First-principles data

crystal, symmetry, theory, remark, result
LiAg₂AlF₆, "Fm3̄m, cubic", HSE06, -, lattice constant a 7.709 Å; density 5.272 g cm⁻³; mean nearest-neighbour distance 2.020 Å
Cu3PSe4, P-43m, PET-MAD-S 1.6 (machine-learned potential), without LO-TO splitting, ω_max(Γ) 325 1/cm
Ti6MoWCo4, I4/mmm, EAM (force field), -, bulk elastic modulus 147 GPa
Ti₂AgPtGa₂, "P6̄m2, hexagonal", SevenNet-l3i5 (machine-learned potential), -, bulk elastic modulus 133 GPa